- hexagonal FeTa4O11 (P6322, hexagonal), element: Fe: a learned potential, harmonic, on a structure that the potential relaxed and DFT didn't frequency of the softest zone-centre optic mode with a machine-learning interatomic potential (negative when imaginary) -40 cm^-1, ω_max(Γ) (MLIP, no LO-TO splitting) 938 cm^-1, MLIP-predicted frequency of the softest cell-doubling mode (negative for an unstable mode) -54 cm^-1, most negative phonon frequency (MLIP, 0 if no imaginary modes) -54 cm^-1, maximum phonon frequency (machine-learning potential) 944 cm^-1
- Cs3YSb2 (Ibam): r2SCAN total magnetic moment per atom 0.00 Bohr magnetons per atom
- GeSiB5 (Cm), (31-1) surface: r²SCAN+rVV10 (remark: may be polar) surface energy γ 2.40 J/m²
- orthorhombic CuSbSe (Pmn21, orthorhombic): r2SCAN total magnetic moment per atom 0.00 Bohr magnetons per atom
- (101) orthorhombic LiAl2NbN4 surface (Pmn21, orthorhombic): r2SCAN surface energy γ 1.77 J/m²
- cubic ZrRhAs (F-43m, cubic): r2SCAN incompressibility 160 GPa
- tetragonal AlTiTaO6 (P42nm, tetragonal): BEEF-vdW E_form -2.94 eV atom⁻¹
- orthorhombic BaInH5 (Pna21, orthorhombic): HSE06 computed band-gap energy 3.32 eV
- BaAg2Te2 (Pnma): r²SCAN+rVV10 computed band-gap energy 1.10 eV
- La2CdZnTi2O9 (P21/c): HSE06 atomic volume 11.9 Å3/atom
- rhombohedral CaZnGaAs2 (R-3m, rhombohedral): HSE06 computed minimum direct band gap 0.56 eV
- orthorhombic AuGaSe2 (Ibam, orthorhombic): HSE06 computed band-gap energy 1.05 eV